Fe5Ga (No. 123), in the unit cell of Fe5Si by MS1 -> magnetic moment 1.94 μB per atom
PtN2 (platinum dinitride) (No. 205), +1.5% [001] uniaxial strain by PET-OMat-S (machine-learned potential) -> energy relative to the unstrained cell 4.079 meV/atom, uniaxial stress, positive in tension 9.103 GPa
HfZrCuAgSn4 (Pmm2) by MACE-MPA-0 (machine-learned potential) -> formation energy -0.24 eV per atom
In3Ga3P2As4 (No. 156) by r²SCAN -> electron effective mass 0.04 electron masses
Cu2Al2SeTe3 (No. 5) by SG4 -> formation energy -0.31 eV per atom
CoNiHf3Si4 (No. 8) by PET-OMat-S (machine-learned potential) -> formation energy -0.76 eV per atom
LaLuO3 (P3m1), +1.5% uniaxial strain along [11-20] by PET-OMAD-S (machine-learned potential) (remark: doubtful: it relaxed to a cell whose proportions differ from the given one's by over 8%) -> energy relative to the unstrained cell 2.683 meV/atom, uniaxial stress, positive in tension 4.186 GPa
CdHgSSe (No. 156) by PBEsol -> volume 26.9 Å³ per atom
CaMg3Hf4Co6 (No. 6) by HSE06 -> formation energy 0.26 eV per atom
Pb2Mo2NO5 (P4/mmm) by HSE06 -> formation energy -1.21 eV per atom
SnTe2 (tin ditelluride) (No. 186), -3% [0001] uniaxial strain by r2SCAN+rVV10 (remark: doubtful) -> density of states within about 0.2 eV of the Fermi level 0.351 states/eV per atom
Rb2MgZnF6 (No. 225) by TASK -> calculated smallest direct gap 8.462 eV
WPdNi6 (No. 123) by PET-OMat-S (machine-learned potential) -> lowest optical phonon at the zone centre (negative if imaginary) 114.6 cm⁻¹
Y2CoCu (No. 123) by LDA (VWN) (remark: not the ground state) -> density of states within about 0.2 eV of the Fermi level 0.834 states/eV per atom, mean Fermi velocity 3.859 10⁵ m/s, spin polarisation near the Fermi level -11.92 %, largest spin moment on one atom 0.614 μB
TiFe2In (P4/mmm), spins up-down-up-down by PBEsol -> lattice constant a 3.008 Å, lattice constant c 5.984 Å, density 8.415 g/cm³, mean distance to the nearest neighbour 2.559 Å
Cs2TcF6 (No. 164), shear strain of +2.25% between the [1-100] and [0001] directions by r²SCAN -> energy relative to the unstrained cell 0.421 meV/atom, shear stress 0.309 GPa